Compound	Symmetry	Theory	Mean electron effective mass [electron masses]
C20H20N4O6S2	P-1, No. 2	r2SCAN+rVV10	5.50